Q: What does at 0 K, r²SCAN give for Li4WO5 (I4, #79)?
A: The maximum clamped Pockels coefficient r^S is 6.42 pm/V, the largest n³r at constant strain is 46.2 pm/V and the clamped (n³r/ε)_max with ε along the field is 3.60 pm/V.

Task: estimate the at 0 K, r²SCAN result for zinc-blende AlAs (F-43m).
Answer: maximum clamped Pockels coefficient r^S 1.11 pm/V, clamped (n³r/ε)_max with ε along the field 2.55 pm/V and largest n³r at constant strain 26.0 pm/V

Task: estimate the at 0 K, r²SCAN result for K2VO2(BO3) (Pm).
Answer: maximum clamped Pockels coefficient r^S 16.53 pm/V, clamped Pockels figure of merit n³r maximised over direction 107.3 pm/V and largest clamped electro-optic figure of merit n³r/ε with ε along the field 14.15 pm/V

Q: What does at 0 K, r²SCAN give for LiSi2N3 (Cmc2_1, #36)?
A: The maximum clamped Pockels coefficient r^S is 0.74 pm/V, the largest n³r at constant strain is 6.1 pm/V and the largest clamped electro-optic figure of merit n³r/ε with ε along the field is 0.64 pm/V.

Q: What does at 0 K, r²SCAN give for Rb2PbGeBr6 (P2_1, #4)?
A: The maximum clamped Pockels coefficient r^S is 3.25 pm/V, the clamped (n³r/ε)_max with ε along the field is 1.66 pm/V and the largest n³r at constant strain is 24.3 pm/V.

Task: estimate the at 0 K, r²SCAN result for Ba2NbO2F5 (Cc).
Answer: maximum clamped Pockels coefficient r^S 11.21 pm/V, clamped Pockels figure of merit n³r maximised over direction 57.3 pm/V and largest clamped electro-optic figure of merit n³r/ε with ε along the field 3.26 pm/V

Task: estimate the at 0 K, the Pockels tensor result for cesium antimony iodide (P-3m1, #164).
Answer: maximum clamped Pockels coefficient r^S 0.00 pm/V, clamped (n³r/ε)_max with ε along the field 0.00 pm/V and largest n³r at constant strain 0.00 pm/V

Task: estimate the at 0 K, the Pockels tensor result for Pb3CdO4 (P6_3/m, #176).
Answer: maximum clamped Pockels coefficient r^S 0.00 pm/V, largest clamped electro-optic figure of merit n³r/ε with ε along the field 0.00 pm/V and clamped Pockels figure of merit n³r maximised over direction 0.0 pm/V

Task: estimate the at 0 K, r²SCAN+rVV10 result for CsNaCdSe2 (I-4m2, #119).
Answer: maximum clamped Pockels coefficient r^S 2.65 pm/V, largest n³r at constant strain 29.1 pm/V and clamped (n³r/ε)_max with ε along the field 3.64 pm/V

Q: What does at 0 K, the Pockels tensor give for laurionite (lead hydroxychloride)?
A: The maximum clamped Pockels coefficient r^S is 0.00 pm/V, the clamped (n³r/ε)_max with ε along the field is 0.00 pm/V and the largest n³r at constant strain is 0.00 pm/V.

Q: What does at 0 K, r²SCAN+rVV10 give for lead bismuth oxyiodide (I4mm, #107)?
A: The maximum clamped Pockels coefficient r^S is 6.84 pm/V, the largest n³r at constant strain is 112.3 pm/V and the clamped (n³r/ε)_max with ε along the field is 3.50 pm/V.

Task: estimate the at 0 K, r²SCAN+rVV10 result for zinc telluride (F-43m, #216).
Answer: maximum clamped Pockels coefficient r^S 4.15 pm/V, largest n³r at constant strain 90.9 pm/V and clamped (n³r/ε)_max with ε along the field 8.81 pm/V